Computed values

When gallium on the magnesium site (Ga_Mg) in GaMgF₅ (C222₁) is calculated with DD-RSH-CAM, the (+/-) charge transition level above the VBM is 10.28 eV and the (+/-) charge transition level below the CBM is 2.57 eV.
We ran HSE06 hybrid DFT on N on Se's site in Ba2SeS (R-3m) and found that its (+/0) charge transition level above the VBM is 1.07 eV, its (+/0) charge transition level below the CBM is 1.84 eV, its (0/-) charge transition level above the VBM is 1.90 eV and its (0/-) charge transition level below the CBM is 1.00 eV.
We ran r2SCAN meta-GGA on the vacancy-hydrogen pair (V_O–Hᵢ) in rutile GeO₂ (remark: the atom fills the vacancy; at or just beyond a band edge in HSE06) and found that its (+/-) charge transition level above the VBM is 3.03 eV.
We ran r2SCAN+rVV10 with HSE06 band edges on aluminum on the phosphorus site (Al_P) in AlK₃P₂ (P-1) (site multiplicity 2, Wyckoff letter i, coordinates 0.5, 0.83, 0.32) and found that its (+/0) charge transition level above the VBM is 0.09 eV, its (+/0) charge transition level below the CBM is 1.32 eV, its (0/-) charge transition level above the VBM is 0.81 eV and its (0/-) charge transition level below the CBM is 0.60 eV.
When an erbium dopant on a calcium site (Er_Ca) in cubic perovskite CaCsF₃ is calculated with DD-RSH-CAM (remark: further charges may be stable; 4f levels left out), the (+/0) charge transition level above the VBM is 11.51 eV, the (+/0) charge transition level below the CBM is 1.39 eV, the (0/-) charge transition level above the VBM is 11.99 eV and the (0/-) charge transition level below the CBM is 0.91 eV.
When N on O's site in Ba4AgAuO6 (Cmcm) (site 8e at 0.15 0 0) is calculated with HSE06 hybrid DFT, the (2+/+) charge transition level above the VBM is 0.06 eV, the (2+/+) charge transition level below the CBM is 3.00 eV, the (+/0) charge transition level above the VBM is 0.74 eV, the (+/0) charge transition level below the CBM is 2.32 eV, the (0/-) charge transition level above the VBM is 1.44 eV and the (0/-) charge transition level below the CBM is 1.62 eV.
We ran DD-RSH-CAM on F on O's site in Ga3O3(PO4) (R3m) (site 9b at 0.21 0.79 0.77) and found that its (+/-) charge transition level above the VBM is 6.51 eV and its (+/-) charge transition level below the CBM is 0.92 eV.
We ran r2SCAN with HSE06 band edges on an oxygen-site vacancy (V_O) in M'-TaYO₄ (Wyckoff position 4g (0.27, 0.44, 0.99)) and found that its (2+/+) charge transition level above the VBM is 3.68 eV, its (2+/+) charge transition level below the CBM is 1.99 eV, its (+/0) charge transition level above the VBM is 3.76 eV, its (+/0) charge transition level below the CBM is 1.92 eV, its (0/-) charge transition level above the VBM is 4.94 eV and its (0/-) charge transition level below the CBM is 0.74 eV.